rev-vdW-DF2 gives TaAs (tantalum arsenide) (I4₁md, #109) (+1.6% isotropic strain within the (001) plane) a strain energy of 8.349 meV per atom and a mean in-plane normal stress in the tension-positive convention of 4.828 GPa. DFT (PBE) gives low cristobalite (silica) (uniaxially strained by -2% along [110]) a strain energy of 1.246 meV per atom and a uniaxial normal stress (compression negative) of -1.087 GPa. SevenNet-0 (machine-learned potential) gives Zn₂MgO₃ (P-3m1, #164) (+4.5% isotropic strain within the (0001) plane) a strain energy of 36.34 meV per atom and a mean in-plane normal stress in the tension-positive convention of 12.71 GPa. PET-OMAD-S (machine-learned potential) gives MoZrC₂ (P4/mmm, #123) (+1.5% isotropic strain within the (001) plane) a strain energy of 9.217 meV per atom and a mean in-plane normal stress in the tension-positive convention of 8.444 GPa. MACE-MPA-0 (machine-learned potential) gives GaN (gallium nitride) (+4.5% isotropic strain within the (0001) plane) a strain energy of 52.35 meV per atom and a mean in-plane normal stress in the tension-positive convention of 14.30 GPa. r2SCAN+D3(BJ)-ATM gives w-BN (P63mc) (+1.6% biaxial strain in the (10-10) plane, other dimensions held) a strain energy of 9.834 meV per atom and a mean in-plane normal stress in the tension-positive convention of 16.19 GPa. Tersoff (force field) gives 8H-silicon carbide (-0.75% isotropic strain within the (0001) plane) a strain energy of 2.181 meV per atom and a mean in-plane normal stress in the tension-positive convention of -4.567 GPa. GFN1-xTB (tight binding) gives SnSi₅ (P3m1, #156) (+1.2% isotropic strain within the (0001) plane) a strain energy of 3.022 meV per atom and a mean in-plane normal stress in the tension-positive convention of 1.724 GPa. rVV10 gives Sn4Ge4Se7Te (Pm) (+3% uniaxial strain along [100]) a strain energy of 1.422 meV per atom and a uniaxial normal stress (compression negative) of 0.538 GPa. DFT (PBEsol) gives HfZrO₄ (I-4m2, #119) (+1.5% isotropic strain within the (001) plane) a strain energy of 5.324 meV per atom and a mean in-plane normal stress in the tension-positive convention of 4.190 GPa. DFT (PBE) gives Na6AsPSe8 (P-4) (+0.75% biaxial strain in the (001) plane) a strain energy of 0.224 meV per atom and a mean in-plane normal stress in the tension-positive convention of 0.238 GPa. Stillinger-Weber (force field) gives sphalerite (zinc sulfide) (uniaxially strained by +0.75% along [111]) a strain energy of 0.220 meV per atom and a uniaxial normal stress (compression negative) of 0.388 GPa.